Relaxed structures from a DFT study of an adlayer of ZrCp on Al-terminated D023-ZrAl3(110)

They can include metastable forms and reference structures, such as a clean host or a free molecule. Learned potentials proposed many of the starting structures, and made any amorphous part.

A slab (Al66C40H40Zr26), relaxed in rev-vdW-DF2 with the first 48 atoms held:
172
Lattice="12.1265 0 0 -0.2084 12.1247 0 0 0 30" pbc="T T F"
Al 6.063 0 6
Al 0.993 1.01 6
Al 8.05 2.021 6
Al 2.979 3.031 6
Al 10.036 4.042 6
Al 4.966 5.052 6
Al -0.104 6.062 6
Al 6.952 7.073 6
Al 1.882 8.083 6
Al 8.938 9.094 6
Al 3.869 10.104 6
Al 10.925 11.114 6
Al 3.529 0.505 7.417
Zr 10.662 1.439 7.417
Zr 5.437 2.602 7.417
Al 0.444 3.537 7.417
Al 7.502 4.546 7.417
Zr 2.508 5.481 7.417
Zr 9.41 6.644 7.417
Al 4.416 7.579 7.417
Al 11.474 8.588 7.417
Zr 6.481 9.523 7.417
Zr 1.256 10.685 7.417
Al 8.389 11.62 7.417
Al 6.063 0 8.834
Al 0.993 1.01 8.834
Al 8.05 2.021 8.834
Al 2.979 3.031 8.834
Al 10.036 4.042 8.834
Al 4.966 5.052 8.834
Al -0.104 6.062 8.834
Al 6.952 7.073 8.834
Al 1.882 8.083 8.834
Al 8.938 9.094 8.834
Al 3.869 10.104 8.834
Al 10.925 11.114 8.834
Zr 3.451 0.581 10.25
Al 10.584 1.516 10.25
Al 5.515 2.525 10.25
Zr 0.522 3.46 10.25
Zr 7.423 4.623 10.25
Al 2.43 5.558 10.25
Al 9.488 6.567 10.25
Zr 4.495 7.502 10.25
Zr 11.396 8.665 10.25
Al 6.403 9.599 10.25
Al 1.334 10.608 10.25
Zr 8.467 11.543 10.25
Al 10.035 4.053 11.548
Al 6.057 0.005 11.579
Al 8.048 2.024 11.584
Al 3.864 10.12 11.562
Al 0.98 1.003 11.704
Al 4.942 5.046 11.719
Al 12.018 6.089 11.674
Al 6.925 7.054 11.732
Al 1.864 8.087 11.674
Al 8.923 9.1 11.68
Al 10.921 11.097 11.729
Al 2.956 3.012 11.761
Zr 9.383 6.692 13.033
Zr 10.64 1.42 13.086
Zr 5.4 2.639 13.096
Al 0.437 3.513 13.066
Zr 2.472 5.482 13.108
Al 4.442 7.528 13.063
Zr 6.459 9.539 13.059
Zr 1.218 10.727 13.111
Al 8.436 11.563 13.065
Al 11.397 8.681 13.33
Al 3.456 0.596 13.415
Al 7.401 4.628 13.43
Al 10.032 4.012 14.148
Al 8.01 1.983 14.218
Al 3.805 10.04 14.204
Al 5.838 12.111 14.212
Al 11.934 6.106 14.443
Al 1.813 8.087 14.421
Al 1.022 1.057 14.588
Al 8.891 9.142 14.59
Al 4.917 5.08 14.681
Al 6.956 7.067 14.72
Al 3.055 3.077 15.01
Al 10.935 11.117 14.951
Zr 0.27 3.579 15.914
Zr 4.303 7.673 15.877
Zr 8.167 11.676 15.86
H 10.037 1.776 16.085
Zr 9.402 6.07 16.088
Zr 2.159 5.699 16.26
H 10.438 8.042 16.252
H 3.978 10.882 16.293
H 6.371 9.649 16.522
H 5.94 1.417 16.712
H 4.316 0.692 16.829
C 10.622 2.289 16.84
H 6.49 3.283 16.832
C 4.166 9.91 16.755
H 8.334 2.423 17.027
C 5.457 9.357 17.033
H 0 0.736 17.248
C 6.753 0.899 17.2
H 7.95 8.885 17.181
C 8.053 1.433 17.344
C 10.407 3.62 17.338
H 9.428 4.142 17.32
C 10.029 7.953 17.305
H 1.849 0.073 17.418
C 11.777 1.75 17.415
H 4.363 4.569 17.393
Zr 6.825 6.179 17.606
C 8.561 8.085 17.621
C 3.218 9.229 17.589
H 2.15 9.431 17.614
C 3.874 0.875 17.8
C 6.363 3.789 17.782
Zr 9.986 10.173 17.793
C 6.505 11.792 17.858
C 5.304 8.328 18.013
H 5.625 11.193 18.021
C 2.532 0.549 18.117
C 8.835 0.525 18.112
Zr 2.741 3.006 18.054
H 11.427 6.396 18.084
C 10.427 6.803 18.099
C 0.248 2.78 18.218
C 11.482 3.896 18.219
C 5.15 4.416 18.165
H 3.339 5.927 18.203
H 1.147 7.271 18.284
C 3.915 8.296 18.372
C 7.792 11.507 18.387
H 9.784 0.769 18.563
H 0.901 10.785 18.586
C 2.425 5.479 18.667
H 6.105 7.962 18.69
C 7.322 4.019 18.807
H 11.63 4.766 18.842
H 8.312 3.584 18.886
C 1.367 6.417 18.933
C 9.369 6.409 18.935
C 8.245 7.358 18.897
C 4.468 1.444 18.967
H 5.484 1.809 19.07
H 0.908 2.631 19.106
C -0.025 10.566 19.098
H 7.961 10.724 19.135
H 3.475 7.696 19.162
H 0.021 8.349 19.252
C 5.403 5.145 19.374
H 11.445 0.462 19.534
C 2.307 0.895 19.48
C 11.65 9.278 19.473
C 11.17 11.506 19.617
H 9.48 5.637 19.7
C 2.472 4.601 19.843
C 6.721 4.854 19.784
H 7.958 7.889 19.819
H 4.705 5.767 19.926
C 3.498 1.449 19.994
H 1.398 0.732 20.052
H 3.36 4.063 20.19
C 0.778 6.116 20.168
C 10.448 9.413 20.209
C 10.158 10.793 20.305
H -0.072 6.627 20.618
H 9.861 8.599 20.624
C 1.449 5.013 20.727
H 7.195 5.224 20.691
H 9.311 11.24 20.822
H 3.643 1.822 21.006
H 1.23 4.556 21.691

A slab (Al66C40H40Zr26), relaxed in rev-vdW-DF2 with the first 48 atoms held:
172
Lattice="12.1265 0 0 -0.2084 12.1247 0 0 0 30" pbc="T T F"
Al 6.063 0 6
Al 0.993 1.01 6
Al 8.05 2.021 6
Al 2.979 3.031 6
Al 10.036 4.042 6
Al 4.966 5.052 6
Al -0.104 6.062 6
Al 6.952 7.073 6
Al 1.882 8.083 6
Al 8.938 9.094 6
Al 3.869 10.104 6
Al 10.925 11.114 6
Al 3.529 0.505 7.417
Zr 10.662 1.439 7.417
Zr 5.437 2.602 7.417
Al 0.444 3.537 7.417
Al 7.502 4.546 7.417
Zr 2.508 5.481 7.417
Zr 9.41 6.644 7.417
Al 4.416 7.579 7.417
Al 11.474 8.588 7.417
Zr 6.481 9.523 7.417
Zr 1.256 10.685 7.417
Al 8.389 11.62 7.417
Al 6.063 0 8.834
Al 0.993 1.01 8.834
Al 8.05 2.021 8.834
Al 2.979 3.031 8.834
Al 10.036 4.042 8.834
Al 4.966 5.052 8.834
Al -0.104 6.062 8.834
Al 6.952 7.073 8.834
Al 1.882 8.083 8.834
Al 8.938 9.094 8.834
Al 3.869 10.104 8.834
Al 10.925 11.114 8.834
Zr 3.451 0.581 10.25
Al 10.584 1.516 10.25
Al 5.515 2.525 10.25
Zr 0.522 3.46 10.25
Zr 7.423 4.623 10.25
Al 2.43 5.558 10.25
Al 9.488 6.567 10.25
Zr 4.495 7.502 10.25
Zr 11.396 8.665 10.25
Al 6.403 9.599 10.25
Al 1.334 10.608 10.25
Zr 8.467 11.543 10.25
Al 3.86 10.116 11.55
Al 6.056 0.01 11.576
Al 8.048 2.025 11.593
Al 10.037 4.053 11.561
Al 0.984 1.005 11.707
Al 4.959 5.048 11.744
Al -0.102 6.084 11.673
Al 6.932 7.056 11.73
Al 1.869 8.083 11.68
Al 8.919 9.096 11.666
Al 10.917 11.101 11.728
Al 2.961 3.014 11.766
Zr 9.395 6.688 13.044
Zr 6.456 9.549 13.04
Al 8.426 11.588 13.049
Zr 10.643 1.435 13.077
Zr 5.403 2.634 13.111
Al 0.444 3.517 13.066
Zr 2.49 5.475 13.14
Al 4.444 7.524 13.056
Zr 1.215 10.722 13.108
Al 11.408 8.673 13.311
Al 3.453 0.589 13.404
Al 7.41 4.628 13.485
Al 8.025 1.979 14.239
Al 10.037 4.019 14.176
Al 3.802 10.044 14.186
Al 5.834 12.113 14.204
Al 11.951 6.08 14.44
Al 1.8 8.092 14.442
Al 8.895 9.162 14.524
Al 1.027 1.038 14.605
Al 6.974 7.116 14.683
Al 4.938 5.066 14.77
Al 10.898 11.158 14.879
Al 3.052 3.053 15.007
Zr 8.156 11.667 15.843
Zr 0.281 3.531 15.915
Zr 4.299 7.678 15.864
H 10.79 8.45 16.134
H 9.982 1.791 16.153
Zr 9.393 6.082 16.156
H 4.043 10.908 16.221
Zr 2.164 5.695 16.288
H 6.423 9.634 16.416
H 5.847 1.281 16.749
C 4.22 9.937 16.692
H 8.144 8.693 16.838
C 10.592 2.303 16.887
H 6.18 3.09 16.883
C 5.507 9.356 16.933
H 4.209 0.508 17.049
H 8.234 2.384 17.032
C 10.338 8.113 17.084
C 6.696 0.805 17.218
H 12.062 0.725 17.308
C 7.99 1.376 17.331
C 10.426 3.654 17.343
H 9.441 4.163 17.335
Zr 6.439 5.995 17.325
H 4.143 4.5 17.449
C 11.736 1.75 17.465
C 8.897 8.232 17.489
C 3.286 9.307 17.579
H 2.223 9.535 17.627
H 1.713 0.013 17.736
C 6.123 3.665 17.797
H 11.912 6.702 17.82
C 10.872 6.994 17.829
Zr 10.03 10.267 17.894
C 6.49 11.706 17.892
C 3.791 0.749 18.017
C 5.359 8.357 17.951
C 8.816 0.476 18.083
Zr 2.735 2.938 18.132
H 5.626 11.095 18.089
C 0.252 2.784 18.225
C 11.536 3.94 18.188
C 4.92 4.282 18.259
H 3.263 5.994 18.346
C 8.588 7.018 18.256
C 2.438 0.51 18.375
C 3.979 8.376 18.362
C 7.793 11.443 18.373
H 9.745 0.763 18.561
C 9.851 6.396 18.566
H 6.172 8.005 18.608
H 8.179 3.595 18.716
C 7.178 4.009 18.688
H 11.754 4.833 18.757
C 2.369 5.619 18.882
H 1.271 7.548 18.868
H 7.787 6.994 19.017
C 4.442 1.348 19.131
H 0.889 2.639 19.13
H 0.916 10.494 19.071
H 7.989 10.628 19.081
H 5.479 1.661 19.187
H 3.555 7.801 19.179
H 9.953 5.559 19.252
C 1.419 6.577 19.335
C 5.288 5.134 19.366
C -0.094 10.411 19.462
H 11.729 8.207 19.648
H 11.591 0.423 19.701
C 2.263 0.961 19.717
C 6.649 4.906 19.654
C 11.353 9.209 19.779
C 11.179 11.488 19.823
C 2.378 4.556 19.885
H 4.629 5.765 19.953
C 3.498 1.475 20.173
H 3.271 3.985 20.171
H 1.364 0.884 20.32
C 10.079 9.53 20.317
C 9.991 10.947 20.364
H 7.199 5.345 20.486
C 0.797 6.099 20.503
H 9.338 8.818 20.676
H 9.152 11.527 20.739
C 1.386 4.872 20.845
H 0.01 6.6 21.064
H 3.686 1.902 21.156
H 1.155 4.275 21.727

A slab (Al66C40H40Zr26), relaxed in rev-vdW-DF2 with the first 48 atoms held:
172
Lattice="12.1265 0 0 -0.2084 12.1247 0 0 0 30" pbc="T T F"
Al 6.063 0 6
Al 0.993 1.01 6
Al 8.05 2.021 6
Al 2.979 3.031 6
Al 10.036 4.042 6
Al 4.966 5.052 6
Al -0.104 6.062 6
Al 6.952 7.073 6
Al 1.882 8.083 6
Al 8.938 9.094 6
Al 3.869 10.104 6
Al 10.925 11.114 6
Al 3.529 0.505 7.417
Zr 10.662 1.439 7.417
Zr 5.437 2.602 7.417
Al 0.444 3.537 7.417
Al 7.502 4.546 7.417
Zr 2.508 5.481 7.417
Zr 9.41 6.644 7.417
Al 4.416 7.579 7.417
Al 11.474 8.588 7.417
Zr 6.481 9.523 7.417
Zr 1.256 10.685 7.417
Al 8.389 11.62 7.417
Al 6.063 0 8.834
Al 0.993 1.01 8.834
Al 8.05 2.021 8.834
Al 2.979 3.031 8.834
Al 10.036 4.042 8.834
Al 4.966 5.052 8.834
Al -0.104 6.062 8.834
Al 6.952 7.073 8.834
Al 1.882 8.083 8.834
Al 8.938 9.094 8.834
Al 3.869 10.104 8.834
Al 10.925 11.114 8.834
Zr 3.451 0.581 10.25
Al 10.584 1.516 10.25
Al 5.515 2.525 10.25
Zr 0.522 3.46 10.25
Zr 7.423 4.623 10.25
Al 2.43 5.558 10.25
Al 9.488 6.567 10.25
Zr 4.495 7.502 10.25
Zr 11.396 8.665 10.25
Al 6.403 9.599 10.25
Al 1.334 10.608 10.25
Zr 8.467 11.543 10.25
Al 6.075 0.01 11.522
Al 8.057 2.02 11.611
Al 10.015 4.037 11.591
Al 3.875 10.12 11.558
Al 0.99 0.981 11.68
Al 2.959 3.021 11.729
Al 4.964 5.063 11.723
Al 12.011 6.055 11.669
Al 6.941 7.061 11.708
Al 1.885 8.085 11.71
Al 8.936 9.093 11.67
Al 10.907 11.086 11.752
Zr 2.478 5.51 13.03
Zr 6.481 9.546 13.034
Zr 10.678 1.431 13.101
Zr 5.423 2.63 13.054
Al 0.466 3.505 13.075
Zr 9.388 6.664 13.064
Zr 1.256 10.662 13.088
Al 4.482 7.522 13.166
Al 11.466 8.59 13.175
Al 3.498 0.549 13.287
Al 7.404 4.635 13.391
Al 8.467 11.583 13.382
Al 6.09 0.048 14.121
Al 10.002 4.058 14.249
Al 3.834 10.029 14.209
Al 8.002 2.044 14.282
Al 8.958 9.152 14.443
Al 1.113 0.95 14.495
Al 11.955 6.015 14.471
Al 1.834 8.08 14.575
Al 2.914 3.094 14.673
Al 4.926 5.06 14.697
Al 6.931 7.08 14.661
Al 11.019 11.075 14.789
H 10.305 1.682 15.717
H 4.17 0.985 15.903
Zr 0.148 3.199 15.893
H 9.212 6.476 15.996
H 4.125 11.124 16.035
Zr 4.562 7.806 16.116
Zr 11.18 8.477 16.09
Zr 2.217 5.602 16.162
H 6.626 10.072 16.185
C 4.411 10.195 16.535
H 0.268 0.716 16.643
C 10.485 1.865 16.817
H 8.432 8.956 16.775
C 5.761 9.777 16.775
C 4.174 1.23 16.963
H 5.674 2.866 17.013
C 9.465 6.928 16.974
Zr 9.285 12.058 17.122
H 9.479 3.842 17.235
H 6.381 0.144 17.401
C 11.691 1.166 17.444
C 10.349 3.203 17.376
C 9.058 8.3 17.404
C 4.987 2.223 17.563
H 11.252 5.707 17.566
C 3.598 9.651 17.592
Zr 2.594 2.953 17.666
C 10.689 6.626 17.683
H 2.516 9.767 17.66
C 3.457 6.403 17.811
Zr 7.257 6.82 17.78
H 2.453 11.964 17.812
H 7.728 2.409 17.941
C 5.754 8.902 17.916
C 3.388 0.631 17.979
C 7.231 0.238 18.068
H 4.688 4.649 18.108
C 3.644 4.953 18.121
H 4.391 6.939 18.096
Zr 11.826 10.963 18.117
C 0.234 2.316 18.164
C 11.419 3.415 18.249
C 10.156 8.826 18.249
H 1.64 7.668 18.288
C 7.92 1.435 18.381
C 2.171 6.73 18.441
C 11.044 7.705 18.487
H 6.669 8.731 18.541
C 4.427 8.964 18.474
H 7.344 10.28 18.828
C 7.641 11.316 18.8
H 11.55 4.258 18.921
H 0.893 2.176 19.044
C 4.719 2.218 18.952
H 6.7 4.011 19.026
H 9.933 9.589 18.999
C 3.739 1.238 19.218
C 1.733 5.651 19.198
H 11.864 7.705 19.191
C 8.952 1.13 19.3
C 2.712 4.574 19.255
H 9.243 4.871 19.26
C 7.005 4.991 19.378
H 4.096 8.448 19.374
C 8.352 5.435 19.521
C 8.698 11.86 19.567
H 9.679 1.837 19.696
H 5.16 2.862 19.709
H 2.598 10.812 19.702
H 0.815 5.662 19.795
C 6.15 6.025 19.872
H 5.067 5.975 19.952
C 1.547 10.857 19.971
C 8.328 6.739 20.081
H 1.367 0.918 20.221
H 3.362 0.998 20.207
H 3.052 4.239 20.248
H 1.036 8.704 20.166
C 0.711 9.74 20.206
C 0.794 12.025 20.238
C 6.976 7.095 20.305
H 9.197 7.356 20.293
H 9.246 11.32 20.326
C 11.566 10.226 20.613
C 11.618 11.642 20.623
H 6.629 8.03 20.743
H 11.047 0.203 20.939
H 10.722 9.611 20.917

A slab (Al66Zr18), relaxed in rev-vdW-DF2 with the first 48 atoms held:
84
Lattice="12.1265 0 0 -0.2084 12.1247 0 0 0 30" pbc="T T F"
Al 6.063 0 6
Al 0.993 1.01 6
Al 8.05 2.021 6
Al 2.979 3.031 6
Al 10.036 4.042 6
Al 4.966 5.052 6
Al -0.104 6.062 6
Al 6.952 7.073 6
Al 1.882 8.083 6
Al 8.938 9.094 6
Al 3.869 10.104 6
Al 10.925 11.114 6
Al 3.529 0.505 7.417
Zr 10.662 1.439 7.417
Zr 5.437 2.602 7.417
Al 0.444 3.537 7.417
Al 7.502 4.546 7.417
Zr 2.508 5.481 7.417
Zr 9.41 6.644 7.417
Al 4.416 7.579 7.417
Al 11.474 8.588 7.417
Zr 6.481 9.523 7.417
Zr 1.256 10.685 7.417
Al 8.389 11.62 7.417
Al 6.063 0 8.834
Al 0.993 1.01 8.834
Al 8.05 2.021 8.834
Al 2.979 3.031 8.834
Al 10.036 4.042 8.834
Al 4.966 5.052 8.834
Al -0.104 6.062 8.834
Al 6.952 7.073 8.834
Al 1.882 8.083 8.834
Al 8.938 9.094 8.834
Al 3.869 10.104 8.834
Al 10.925 11.114 8.834
Zr 3.451 0.581 10.25
Al 10.584 1.516 10.25
Al 5.515 2.525 10.25
Zr 0.522 3.46 10.25
Zr 7.423 4.623 10.25
Al 2.43 5.558 10.25
Al 9.488 6.567 10.25
Zr 4.495 7.502 10.25
Zr 11.396 8.665 10.25
Al 6.403 9.599 10.25
Al 1.334 10.608 10.25
Zr 8.467 11.543 10.25
Al 6.063 0.001 11.587
Al 8.05 2.021 11.587
Al 10.034 4.042 11.585
Al -0.104 6.065 11.585
Al 1.882 8.083 11.586
Al 3.868 10.104 11.587
Al 1.007 1.024 11.722
Al 2.966 3.017 11.723
Al 4.978 5.065 11.72
Al 6.939 7.059 11.722
Al 8.952 9.107 11.722
Al 10.912 11.102 11.72
Zr 10.655 1.447 13.049
Zr 5.447 2.595 13.05
Zr 2.501 5.488 13.048
Zr 6.473 9.531 13.049
Zr 1.264 10.676 13.049
Zr 9.419 6.635 13.05
Al 3.466 0.567 13.419
Al 0.507 3.475 13.412
Al 7.441 4.607 13.421
Al 4.482 7.516 13.418
Al 11.413 8.647 13.421
Al 8.453 11.556 13.419
Al 6.066 0 14.237
Al 8.051 2.02 14.236
Al 10.039 4.041 14.237
Al -0.102 6.06 14.238
Al 1.884 8.082 14.235
Al 3.869 10.102 14.237
Al 1.006 1.022 14.542
Al 2.967 3.02 14.544
Al 4.977 5.06 14.541
Al 6.945 7.065 14.545
Al 8.947 9.101 14.545
Al 10.918 11.104 14.542
